DFT results

* MgZnO2 (Pmc21) with Cl on 6.25% of the O sites (2.6×10²¹ cm⁻³), ordered alloy, periodic array of neutral dopants, site beside 2 Mg and 2 Zn, at the undoped r2SCAN lattice, site symmetry m, no spin-orbit coupling: LAK on r2SCAN geometries (remark: the same calculation in HSE06 missed its lab check; another form is close in energy, and other methods may prefer it) calculated band gap change of the undoped host at the same electron concentration in a jellium background -0.029 eV, absorption-edge upshift ΔE (undoped host + jellium, same electron concentration n) 1.556 eV, electron optical effective mass (undoped host, same electron concentration, jellium background) 0.595 mₑ, unscreened plasma frequency of the undoped host with the same number of electrons in a jellium background 2.48 eV
* SiH(CH₃)₃* → Si(CH₃)₃* + H* on Mo(110) precovered with 7.1 CH₃/nm², in-plane cell area 1.12 nm²: harmonic transition-state theory on rev-vdW-DF2 (remark: this method missed its lab check on clean surfaces' barriers; may be too fast, as any rise to the separated fragments isn't counted) base-10 logarithm of the forward reaction rate constant in s⁻¹ at 200 °C 6.0, base-10 logarithm of the forward reaction rate constant in s⁻¹ at 300 °C 6.9, base-10 logarithm of the forward reaction rate constant in s⁻¹ at 400 °C 7.5
* HCl* + O* → OH* + Cl* on RuAl (110), mixed Al–Ru terminated surface: optB88-vdW//rev-vdW-DF2 (remark: not checked against measurements) reaction energy E_rxn, non-interacting separate adsorbates -1.02 eV
* indium zinc oxide (amorphous, 2 In per 1 Zn), O atom (bonded to 4 In; 3.98 Å from the defect) at an O vacancy (charge +2; the missing O was bonded to 3 In and 1 Zn; nearest metals Zn at 2.0 Å, In at 2.4 Å, In at 2.5 Å, In at 2.6 Å and In at 3.3 Å): HSE06 on r2SCAN geometries (remark: such values missed their lab check; a learned potential made the glass) ¹⁷O C_Q -2.01 MHz
* La₂O₃(0001) (hexagonal, hydroxylated, 10.0 OH/nm²), band of the symmetric Si-C stretch of CH3 bonded to Si (one mode per cell) at the reacting site after the step O-H* + SiMe3(NMe2) → O-SiMe3* + HNMe2, in-plane cell area of 1.2 nm²: r2SCAN+rVV10 (remark: one of several forms of this termination; the product may have lower forms) mean bond distance of the stretching bonds 1.879 Å, Cartesian harmonic force constant k coupling the two atoms along their bond 14.0 eV/Å²
* interstitial Y in organosilicate glass (SiCOH) with a methyl-to-Si ratio of 1, charge state q = +2, electron chemical potential at midgap, average over the cells' most stable sites: DD-PBE0 on r2SCAN geometries (remark: not checked against measurements; the glass is a bond-switching model) E_sol (ref. free Y atom) -3.66 eV
* amorphous In-Ga-Zn oxide (In:Ga:Zn = 5:1:6), O atom (bonded to 1 In, 1 Ga and 1 Zn; to 2 In, 1 Ga and 1 Zn without the defect; 3.28 Å from the defect) at an O vacancy with one H 3.3 Å away (charge -1; as H on metal; the missing O was bonded to 2 In and 2 Zn; the metals nearest to the vacant site are In at 1.6 Å, Zn at 1.8 Å, Zn at 2.0 Å, Zn at 2.3 Å and Zn at 3.6 Å): HSE06 on r2SCAN geometries (remark: such values missed their lab check; a learned potential made the glass; it may ionize in a larger cell; metals trap two of the electrons, and in HSE06 such forms are almost never as stable as charge +1) ¹⁷O C_Q 4.34 MHz
* amorphous InGaZnO4 of low density (5.24 g/cm³), O atom (neighbours Ga at 1.84 Å (which has 4 O), Zn at 1.99 Å (4 O), In at 2.11 Å (5 O), In at 2.61 Å (4 O); 3.28 Å from the defect) at an O vacancy with one H 2.6 Å away (charge -1; as H on metal; the missing O was bonded to 2 In and 2 Zn; the metals nearest to the vacant site are In at 1.6 Å, In at 2.0 Å, Zn at 2.2 Å, Zn at 2.3 Å and Ga at 3.4 Å): r2SCAN (remark: such values missed their lab check; a learned potential made the glass; metals trap two of the electrons, and in HSE06 such forms are almost never as stable as charge +1) ¹⁷O C_Q -3.20 MHz, quadrupolar asymmetry parameter ηQ 0.63
* clean (111) surface of Cu₂O, surface O atom (bonded to 3 Cu, and to Hf of the adsorbate; 0.1 Å above the adsorbate-free surface's top heavy atom) beside intact adsorbed HfCp(NMe2)3, adsorption density 0.81 nm⁻²: r2SCAN+rVV10 (remark: another termination may be more stable; the surface is metastable, as it has a lower form; partly dissociated, with a bond stretched by over 18%) minimum O–Cu bond length 1.86 Å, O-Cu bond length (max) 1.90 Å, length of the O-Hf bond to the adsorbed species 2.09 Å
* α-cristobalite SiO₂(101) surface with 4.9 single silanol groups per nm², band of the bend of CH bonded to two C and Hf (mixed with the bend of OH bonded to Si; skeletal bend at CH bonded to two C and Hf; the 5th highest in wavenumber of 5 such; 9 modes per cell) at the reacting site after the step O-Hf(C5H5)2Cl* + H2O → O-Hf(C5H5)2(OH)* + HCl (earlier: HfCp2Cl2 binds at O-H and loses Cl as HCl), in-plane cell area of 1.6 nm²: PBEsol (remark: not checked against measurements; another conformer than in r2SCAN+rVV10; the product may have lower forms; rough, from few k-points) IR band intensity per simulation cell (sum over both field directions parallel to the surface) 830 km/mol
* Zn at the fcc Ir Σ5 (310)[001] symmetric tilt GB, one solute per 0.94 nm² of boundary area: r2SCAN (remark: not checked against measurements) solute segregation energy at the fracture surface, lowest-energy site of both surfaces, relative to a substitutional site in bulk Ir (negative means attraction to the surface) -1.44 eV
* non-crystalline In–Ga–Zn oxide with [In]:[Ga]:[Zn] = 5:1:3, O atom (bonded to 2 In and 2 Zn at 1.97 to 2.20 Å), no defects, quench #6: r2SCAN (remark: such values missed their lab check; a learned potential made the glass) ¹⁷O C_Q 2.18 MHz, quadrupolar asymmetry parameter ηQ 0.81
* bare a-HfO₂ surface, surface Hf atom (bonded to 5 O, and to O of the adsorbate; 2.0 Å below the adsorbate-free surface's top heavy atom) beside intact adsorbed EtOH, adsorption density 0.84 nm⁻²: r2SCAN on r2SCAN+rVV10 geometries (remark: one small patch, and a learned potential made the glass; at best metastable, as a reacted form is lower) ground-state Bader charge of Hf 2.61 e, q_Bader(Hf) with the core hole (hole charge included) 2.75 e
* O/H-Ge(110) (one H atop every surface Ge, 1.5 O per nm²), reaction H2O(g) → O(surface) + H2(g), surface area of 1.36 nm² per cell: RPBE//r2SCAN+rVV10 (remark: r2SCAN+rVV10 missed its lab check on metals) mean energy change of the reaction on going from zero to this coverage 0.02 eV
* gallium zinc oxide (amorphous, 2 Ga per 1 Zn), O atom (bonded to 2 Ga and 1 Zn at 1.82 to 1.91 Å), no defects, quench #8: HSE06 on r2SCAN geometries (remark: such values missed their lab check; a learned potential made the glass) ¹⁷O C_Q 4.65 MHz
* Ti-alloyed polar Pca2₁ HfO₂ with Ti on 12.5% of cation sites, (001) film, -2% biaxial strain, Hf₂₈Ti₄O₆₄ SQS cell, homogeneous polarization switching with polar and spacer layers interchanged: HSE06 on r2SCAN+rVV10 geometries calculated band-gap energy (at the transition state) 4.7 eV
* SiCl₄* dissociation into SiCl₃* and Cl* on the Si-terminated (112) surface of tetragonal MoSi₂ with 6.5 preadsorbed Br atoms per nm², in-plane cell area 1.24 nm²: RPBE//rev-vdW-DF2 (remark: the surface itself rearranges; the layer has a lower arrangement that the search missed; the layer rearranges into a higher form than its reference, and a lower one may exist; the reactant is unbound in this method, so this means little) forward barrier Ea,fwd, referenced to the adsorbed reactant 3.36 eV
* GaN(101̄0) with one OH on each top Ga and one H on each top N, after adsorption of 2.0 HCl per nm², removal of one surface atom as NH3(g), surface area of 0.99 nm² per cell: r2SCAN+rVV10 (remark: not checked against measurements; an upper bound) removal energy of the most easily removed site found, with surface species providing any ligands 0.44 eV
* anatase (TiO₂), Ti-site Sc (Sc(Ti)): r2SCAN d_min(Sc–O), q = +1 2.00 Å, magnitude of the Sc displacement from its lattice site for defect charge +1 0.09 Å
* reaction Ru(CH2CHCH2)2(cod)* → Ru(cyclo[CCH2CH2CHCHCH2CH2CH])(CH2CHCH2)2* + H* on Ru(0001) precovered with 7.5 CO per nm², 1.59 nm² cell, cod: 1,5-cyclooctadiene: harmonic transition-state theory on rev-vdW-DF2 (remark: this method missed its lab check on clean surfaces' barriers; the barrier may be too high, as the path starts above the reactants' lowest state; any barrier to entering the layer is left out; may be too fast, as any rise to the separated fragments isn't counted) log10(reaction probability per collision from the gas) at 300 °C, site blocking by the layer ignored -1.6
* PtF₆ + CH₃OH → Pt(CH₃O)F₅ + HF protolysis transition state in the gas phase, on the triplet potential energy surface, elementary step 2 of 2: ωB97X-D3(BJ) d(H–F) for the bond formed by the reaction 0.95 Å, MBO of the H–F bond that forms in the reaction 0.89
* (0001) face of β-Si₃N₄ bearing 6.0 NH₂ and 6.0 NH per 100 Å², reaction N-Ti(NMe2)3* + NH3 + NH3 → N-Ti(NH2)(NMe2)2* + HNMe2 + NH3 (co-reactant's ligand exchange; following N-H* + Ti(NMe2)4 → N-Ti(NMe2)3* + HNMe2; the grafted Ti is bonded to one NH of the surface), in-plane supercell area of 1.50 nm²: r2SCAN+rVV10 (remark: this method missed its lab check on barriers) E_act (adsorbed reactants → TS) 0.89 eV, energy of the activated complex with the isolated reactants taken as zero 0.15 eV, reverse barrier height measured from the adsorbed product state 0.49 eV, overall energy barrier including desorption (largest rise from any state to a subsequent one) 0.89 eV
* CaF₂ (calcium fluoride) (Fm3̄m), Ga interstitial migration, path: the lowest for long-range travel, charge +3: PBEsol (remark: depends on the cell's size; not checked against measurements) minimum eigenvalue of ΔPij = Pij(saddle) − ⟨Pij(ground state)⟩, averaged over orientations, P being the elastic dipole tensor (positive for expansion) 0.9 eV, middle eigenvalue of ΔP = P_saddle − ⟨P_ground state⟩, with ⟨ ⟩ the average over orientations (positive for lattice expansion) 3.1 eV, largest principal value of the saddle-point elastic dipole tensor relative to the orientationally averaged ground-state dipole tensor (positive for lattice expansion) 19.5 eV
* the aqueous oxidation of the Si-Si bond of Si(SiH3)3-SiH3 (a cluster model of silicon) by H2O2 with F⁻, 3 further explicit waters, etchant at 1 mol/L, its parts already together, multistep oxidation: LC-ωPBE-D3(BJ)/SMD//B3LYP-D4 (remark: this method missed its lab check; the change with temperature is unreliable) log10 of the pseudo-first-order Eyring rate constant per bond in s⁻¹ at 80 °C and 1 mol/L preassociated etchant -6.9